DFT results

Q: What does RPA on r2SCAN's orbitals give for a single interstitial Ag atom in a-Ta₂O₅ (charge +1, mean over cells) (remark: not checked against measurements; a learned potential made the glass; a lower path may be missing; from 1 of 3 cells)?
A: The ΔE_m relative to r2SCAN for migration 10 Å from the lowest site is 0.03 eV.